With HSE, we obtain for a nitrogen–aluminum divacancy in wurtzite AlN (P6₃mc, hexagonal) (charge +1, spin 1/2, about C1 symmetry, nucleus: Al with 4 N at 1.87 to 1.90 Å, 1.87 Å from the atom with the most spin) a quadrupole coupling eQVzz/h of ²⁷Al of 3.88 MHz, a field-gradient asymmetry η of 0.65, a net spin on the atom (in its Voronoi cell) of -0.001 electrons, a net s spin on the atom (in its PAW sphere) of -0.003 electrons, a net p spin on the atom (in its PAW sphere) of -0.005 electrons and a net d spin on the atom (in its PAW sphere) of 0.004 electrons.
With PBEsol on HSE06 geometries, we obtain for N on O's site next to N on O's site in alpha-Al2O3 (R-3c) (charge -1, spin 1/2, about C1 symmetry, nucleus: Al with 5 O at 1.86 to 2.01 Å and 1 N at 1.87 Å, 1.87 Å from the atom with the most spin) a quadrupole coupling eQVzz/h of ²⁷Al of -7.70 MHz and a net spin on the atom (in its Voronoi cell) of 0.003 electrons.